Simulation summary

amorphous InGaZnO4 with 6.9 OH per nm², Ga atom (in C2H6GaO; bonded to O and C, and to 2 O of the surface) of the adsorbed product of the step O-GaEt2* + H2O → O-GaEt(OH)* + C2H6 (earlier: GaEt3 binds at O-H and loses Et as C2H6), coverage 0.86 per nm²
functional: PBEsol ΔSCF on r2SCAN+rVV10 geometries
remark: its lab check passed, but had no case like this; one small patch, and a learned potential made the glass; the surface is metastable, as it has a lower form; the product may have lower forms
Ga 2p3/2 binding energy shift relative to the substrate peak: 0.37 eV

the gas-phase dissociative ionization e⁻ + Ti(GeH3)(NMe2)3 → Ti(GeH3)(NMe2)2 + NMe2⁺ (rearranged) + 2 e⁻
functional: B2GP-PLYP-D3(BJ)//ωB97X-D3(BJ)
remark: not checked against measurements
reaction threshold energy from thermochemistry at 0 K: 9.63 eV

C-doped InAlP₂ (P-4m2, 3.12% of In sites substituted, 3.4×10²⁰ cm⁻³), ordered alloy, periodic neutral dopants, undoped r2SCAN lattice parameters, site sym. m, w/o SOC
functional: TASK on r2SCAN geometries
remark: not checked against measurements; another form is close in energy, and other methods may prefer it
M_tot per dopant: 1 Bohr magnetons
magnetisation projected onto the C atom: 0.40 Bohr magnetons
local magnetic moment on the neighbors of C: 0.01 Bohr magnetons

F-covered Ta(110) (7.3 F atoms per nm² on the terrace), etch step *TaOF2 + *F → TaOF3(g) (the Ta is an adatom, and takes F from the terrace), in-plane supercell area: 1.23 nm2
functional: r2SCAN+rVV10
remark: the saddle may be that of another motion
Bader charge of the reacting F at the TS: -0.72 e

Si₂Cl₆ adsorbed on Si-terminated CoSi₂(111) precovered with 0.7 iPr-dad per nm², 1.49 nm² cell, iPr-dad: 1,4-diisopropyl-1,4-diazabutadiene
functional: rev-vdW-DF2
Bader net charge Q_ads: -0.07 e
change in work function due to adsorption: 0.12 eV
highest-frequency harmonic mode of the adsorbate: 591 cm-1

cristobalite-like GeSe2 (space group I-42d), interstitial B
functional: r2SCAN+rVV10 with HSE06 band edges
remark: a lower state may be missing
(-/3-) CTL above the VBM: 2.00 eV
(-/3-) CTL below the CBM: 0.37 eV

bare hexagonal La2O3(0001), surface O atom (bonded to 3 La, and to C of the adsorbate; 0.5 Å above the adsorbate-free surface's top heavy atom) beside intact adsorbed acetic acid, coverage 0.83 per nm²
functional: r2SCAN on r2SCAN+rVV10 geometries
remark: at best metastable, as a reacted form is lower
atoms-in-molecules (AIM) charge on O in the ground state: -1.30 e

ordered Hf₀.₅Zr₀.₅O₂ (space group Pc), La_Hf–Ta_Hf center, polar orthorhombic phase, Hf and Zr in alternate (001) planes, charge +1, spin 1/2, about C1 symmetry, nucleus: Ta with 7 O at 1.87 to 2.27 Å, part of the defect, 3.75 Å from the atom with the most spin
functional: DD-PBE0 on HSE06 geometries
remark: a lower, rearranged state exists
net spin within the atom's Voronoi cell: 0.000 electrons

H_i in a-Ga-Zn-O (Ga:Zn = 1:1), independent structural model 7 with 162 atoms
functional: HSE06 + transition-state theory with r2SCAN prefactors
remark: a learned potential made the glass; the activation energy is too high, to judge by measurements
log D (base 10, D in cm²/s) for the +1 charge state at 100 °C: -17.3
log D (base 10, D in cm²/s) for the +1 charge state at 200 °C: -14.1
log D (base 10, D in cm²/s) for the +1 charge state at 300 °C: -12.0
log D (base 10, D in cm²/s) for the +1 charge state at 400 °C: -10.6

the reaction CH3CH(CH3)OH* → CH3CH(CH2)OH* + H* on Ru(0001) precovered with 1.9 chd per nm², 1.59 nm² cell, chd: 1,3-cyclohexadiene
functional: r2SCAN+rVV10//rev-vdW-DF2
remark: the same calculation in rev-vdW-DF2 missed its lab check on clean surfaces' barriers; the clean surface's cell may differ in width
TS energy shift, covered minus clean surface, gas-referenced: 0.50 eV

alpha-Al₂O₃, Mg_Al–V_O center, net spin moment: 0 μB for charge +1, 1 μB for charge 0
functional: DD-r2SCAN
remark: such values missed their lab check
photon energy of vertical emission on electron capture at charge +1, if radiative: 3.53 eV
vertical photoionisation energy for electron release from charge state 0: 6.83 eV
vertical emission energy for radiative hole capture at charge state 0: 3.32 eV
vertical photoionisation energy for hole release from charge state +1: 6.62 eV

4H-SiC (space group P6₃mc), B_C–Cl_C center, 4H polytype, charge +1, spin 1/2, on the hexagonal site of C and the quasi-cubic site of C, about Cs symmetry, nucleus: Cl with 4 Si at 2.24 to 2.49 Å, part of the defect, 2.49 Å from the atom with the most spin
functional: hybrid DFT (HSE06)
remark: the isotropic part lacks core polarization; in a test radical the isotropic part was over 25% off the all-electron value
³⁵Cl principal hyperfine coupling constant of smallest magnitude: 49.1 MHz
³⁵Cl HFC tensor principal component (intermediate in magnitude): 49.4 MHz
largest-magnitude principal component of A(³⁵Cl): 53.5 MHz

t-phase ZrO₂ (P42/nmc) with 6.25% Nd (cation-site basis) and 1.56% compensating O vacancies (O-site basis), on a (001) polar-phase template at -2% epitaxial strain, in its own energetically favored orientation, one Zr₃₀Nd₂O₆₃ quasirandom configuration
functional: r2SCAN+rVV10
remark: not checked against measurements; 4f levels left out
calculated bandgap energy (counting any defect levels): 4.41 eV

bixbyite In2O3 (space group Ia-3), interstitial Ni, charge +4, no free-carrier scattering
functional: PBEsol (partly with r2SCAN force constants) + T-matrix and Boltzmann transport
remark: the same calculation in r2SCAN missed its lab check on dopants that give free carriers; the defect's scattering is probably a little low
concentration of defects at which the phonon thermal conductivity at 300 K falls by 10%: 8.9e+18 per cm³
concentration of defects at which the phonon thermal conductivity at 300 K falls by 50%: 1.6e+20 per cm³

non-crystalline In–Ga–Zn oxide with [In]:[Ga]:[Zn] = 1:1:4, O atom (bonded to 1 In, 1 Ga and 2 Zn; 3.22 Å from the defect) at interstitial H (charge -1; as a hydroxyl; nearest metals Zn at 2.5 Å, In at 2.6 Å, Zn at 2.9 Å, In at 2.9 Å and Zn at 3.4 Å)
functional: DFT (r2SCAN)
remark: such values missed their lab check; a learned potential made the glass; metals trap two of the electrons, and in HSE06 such forms are almost never as stable as charge +1; includes a lasting rearrangement of the glass; the sign means little, as η is near 1
¹⁷O quadrupole coupling constant (C_Q): -1.89 MHz
ηQ: 0.90

Rh3 cluster adsorbed on the clean (1̄11) surface of monoclinic ZrO₂, lowest-energy geometry found, no chemical reaction with the support
functional: DFT-PBEsol
remark: the same calculation in r2SCAN+rVV10 missed its lab check
energy per atom above the bulk-metal reference: 2.52 eV
Eb/n relative to isolated gas-phase atoms (positive = bound): 4.15 eV